First-principles data

Compound, Space group, System, Theory, Remark, Result, experimental value
tetragonal ordered TaW0.5Mo1.5N2, P4mm, -, HSE06, -, density of states within about 0.2 eV of the Fermi level 0.235 states/eV per atom, -
Mg2PtPd3, Cmmm, "(100) surface, 4.0 Å film", optB88-vdW, doubtful, density of states within about 0.2 eV of the Fermi level 0.702 states/eV per atom, -
La4YAu5, P4/mmm, "(110) surface, 10.4 Å film", r2SCAN, -, density of states within about 0.2 eV of the Fermi level 0.840 states/eV per atom, -
LaCoNiP2, -, "(100) film, about 8 Å thick, with Y for the outermost La", r2SCAN, -, work function 4.26 eV, -
HfTaVSi6, P2, "Ga substituting for Si (next to 1 Hf, 5 Si, 1 Ta and 3 V), 1 in 24", r2SCAN, -, substitution energy 0.39 eV, -
rhombohedral Al3Cu4 (11-20) surface, R3m, 5.4-Å-thick slab, HISS, -, theoretical band gap 0.00 eV, "bulk Al3Cu4 (monoclinic): band gap 0 eV (metallic, no gap)"
Nb3Te, Pm-3n, "S substituting for Te, 1 in 16", MACE-MPA-0 (machine-learned potential), -, substitution energy 0.21 eV, -
monoclinic GaMg2Ba2, C2/c, "neutral Ga_i center, 40-atom supercell", LDA, -, density of states within about 0.4 eV of the Fermi level 0.725 states/eV per atom, -
orthorhombic AlPd2 (001) surface, Pnma, 15.6-Å-thick slab, r²SCAN+rVV10, -, density of states within about 0.2 eV of the Fermi level 0.386 states/eV per atom, -
tetragonal Ag3CuCa4Te4F4, I-42m, -, r2SCAN, -, density 5.768 g/cm³; mean distance to the nearest neighbour 2.596 Å; lattice constant a 5.851 Å; lattice constant c 19.07 Å; mean distance from Cu to its 8 nearest neighbours 2.852 Å; mean distance from Ag to its 8 nearest neighbours 2.893 Å, -
cubic SnNi7, Fm-3m, "Mn_Ni center (next to 12 Ni), 1 in every 28 substituted", LDA, doubtful: it includes the strain energy of another functional's geometry, substitution energy -0.25 eV, -
Ca4LaY3Te7S, C2/m, middle pair, rev-vdW-DF2, doubtful: it includes the strain energy of another functional's geometry, interaction energy of the pair (negative for attraction) 0.261 eV, -
In2Ga2STe5, Cm, "neutral S-on-Te antisite (next to 1 Ga and 2 In), 30-atom cell, from the pure elements", HSE06, doubtful: it includes the strain energy of another functional's geometry, defect formation energy -0.40 eV, -
orthorhombic NbTa2K3O9, Cmmm, "neutral F_i center, 30-atom supercell", optB88-vdW, -, theoretical widest gap near the Fermi level 0.929 eV; theoretical gap between filled and empty levels 0.929 eV, -
cubic AgPdSc2, Fm-3m, "neutral V_Pd center, 32-atom cell, μ_i = μ_i(pure element)", optB88-vdW, doubtful: it includes the strain energy of another functional's geometry, defect formation energy 2.66 eV, -
monoclinic Al3B3P4As2, Cm, "Ga_B center (next to 1 As and 3 P), 1 in every 6 substituted", HSE06, -, theoretical widest gap near the Fermi level 1.134 eV; theoretical gap between filled and empty levels 1.134 eV, -
Sr3SeTe2, P-3m1, "neutral Se interstitial, 24-atom cell, from the pure elements", MACE-MPA-0 (machine-learned potential), -, defect formation energy 0.97 eV, -
rhombohedral Al6Ni, R-3, "neutral Ni_Al center, 63-atom supercell, Ni-rich conditions", PBEsol, -, defect formation energy -1.11 eV, -
orthorhombic Ru2Cr (100) surface, Pnma, 7.7-Å-thick slab, TM, doubtful: it includes the strain energy of another functional's geometry, surface energy 3.61 J/m², -
CuZrI6, C2, -, r²SCAN+D3(BJ), -, largest spin moment on one atom 0.351 μB, -
CdTe, -, "Nb_Cd center, 12.5% Nb-doped", HSE06, doubtful, theoretical widest gap near the Fermi level 0.781 eV, "undoped CdTe (cubic, F-43m): band gap 1.45 eV"
orthorhombic Ir4La3P4, Immm, "Au_Ir center (4-fold site), 1 in every 12 substituted", HSE06, -, substitution energy 1.95 eV, -
orthorhombic Sn3PdPt2La2Ca, Amm2, -, HSE06, -, density of states within about 0.2 eV of the Fermi level 0.319 states/eV per atom, -
monoclinic Pt2ScLaGe2, C2/m, -, PBEsol, -, density of states within about 0.4 eV of the Fermi level 0.443 states/eV per atom, -